Simulation summary

According to r2SCAN, cubic intermetallic Cu7Ga [Fm-3m, No. 225] has a crystallographic density D_x of 9.06 g cm⁻³, an energy relative to the most stable decomposition products of 3 meV/atom, an E_coh of 3.82 eV/atom and an electronic density of states at the Fermi level N(E_F) of 0.25 per eV per atom. According to r²SCAN+rVV10, tetragonal Cu2GaBS4 [I-4, No. 82] has a crystallographic density D_x of 4.33 g cm⁻³, an energy relative to the most stable decomposition products of 9 meV/atom and an E_coh of 4.32 eV/atom. According to r²SCAN+U, BaVF6 [P-1] has a crystallographic density D_x of 4.52 g cm⁻³ and an energy relative to the most stable decomposition products of -91 meV/atom. According to r2SCAN, Ti3Mn2Hg [P4/mmm] has a crystallographic density D_x of 7.83 g cm⁻³, an energy relative to the most stable decomposition products of -2 meV/atom, an E_coh of 3.62 eV/atom and an electronic density of states at the Fermi level N(E_F) of 0.78 per eV per atom. According to PBEsol, orthorhombic zirconium titanium sulfide (ZrTi2S) [Cmcm, No. 63] has a crystallographic density D_x of 5.74 g cm⁻³, an energy relative to the most stable decomposition products of -47 meV/atom and an electronic density of states at the Fermi level N(E_F) of 0.66 per eV per atom. According to r2SCAN, Zr2CoP [P21/m] has a crystallographic density D_x of 6.77 g cm⁻³, an energy relative to the most stable decomposition products of 13 meV/atom, an E_coh of 5.82 eV/atom and an electronic density of states at the Fermi level N(E_F) of 0.66 per eV per atom. At the r2SCAN level, orthorhombic Ti3CO2 [Fddd, No. 70] shows a crystallographic density D_x of 5.23 g cm⁻³, an energy relative to the most stable decomposition products of 51 meV/atom, an E_coh of 6.75 eV/atom and an electronic density of states at the Fermi level N(E_F) of 0.40 per eV per atom. According to r2SCAN, γ-Ba4Ta2O9 [P6_3/m, No. 176] has a crystallographic density D_x of 6.59 g cm⁻³ and an E_coh of 6.54 eV/atom.